Pd5PtGa2 in I4/mmm by DFT-PBE (remark: doubtful: the cell and its end members may not have kept one structure) => ΔH_mix relative to Pt3Ga (Pm-3m) and Pd3Ga (Pm-3m) -2.798 meV per atom
1T-SnSe2, free-standing 2D crystal, layer count 3 by PBE+D3(BJ) => cleavage energy 0.37 J m⁻²
monoclinic TaNb2P3 in C2 by PET-OMAD-S+D3(BJ) (machine-learned potential) => formation energy -1.13 eV per atom
trigonal GeSi9C2 in P3m1, substitutional As on the Si site (As_Si) (site 2 of 9), As doping level: 2.78% by GFN1-xTB (tight binding) => density of states within about 0.4 eV of the Fermi energy 0.104 states/eV per atom
monoclinic HfMoO5 in Cm, (010) facet, d_slab = 9.6 Å by HSE06@PBE => CBM depth below vacuum 4.84 eV
monoclinic VCo2NiSi2 in P2_1/m, (010) facet, d_slab = 5.3 Å by DFT-PBE => calculated VBM–CBM gap 0.00 eV
L10 NiZn in P4/mmm, (110) facet, d_slab = 5.8 Å by DFT-PBEsol => calculated VBM–CBM gap 0.00 eV
In2GaN3 in Cmc21, (100) surface, 15.6 Å film by PBE0@PBE => calculated min. direct gap 1.832 eV